Simulation summary

a wurtzite Al0.67Sc0.33N(0001) thin-film capacitor with its top and bottom Pt(111) electrodes shorted together (t = 8 cation planes, chain-ordered alloy with zigzag chains of the less abundant cation, fcc Pt lattice-matched to the film by strain, abrupt single-domain model, top interface with a complete Hf layer in place of the film's outermost cations, P away from the top interface) was studied in RPBE on r2SCAN+rVV10 geometries (remark: the same calculation in HSE06 missed its lab check), where its n-type SBH (polarization away from the interface) equals 2.25 eV, its electron barrier Φe at the interface with positive bound polarization charge equals 1.71 eV, its φBp at the interface where P points from the electrode into the film equals 0.40 eV and its hole Schottky barrier height with polarization pointing toward the interface equals 0.95 eV.